Computed values

crystal & symmetry & functional & theoretical band gap [eV] \\
\hline
orthorhombic Ni$_2$GaO$_2$(BO$_3$) & #55 & r2SCAN+U & 3.56 \\
tetragonal ScZr$_2$In & #123 & r2SCAN & 0.00 \\
orthorhombic La$_3$Ni$_4$P$_4$ & #71 & r2SCAN & 0.00 \\
In2AlN3 & Cmc21 & HSE06 & 2.10 \\
trigonal AlGeTe$_3$ & #162 & HSE06 & 1.66 \\
rhombohedral lead orthovanadate & #166 & HSE06 & 4.31 \\
Be2Pb2AsP3 & C2 & G0W0 with spin-orbit coupling & 0.61 \\
orthorhombic magnesium metaborate & #60 & HSE06 & 7.04 \\
Ba2Cu2O3 & C2/m & HSE06 & 3.53 \\
tetragonal MgZrGa$_2$ & #123 & r2SCAN & 0.00 \\
orthorhombic Ba$_4$Te$_2$I$_3$ & #71 & r2SCAN & 0.00 \\
tetragonal Zr$_3$GeO$_8$ & #121 & HSE06 & 5.73 \\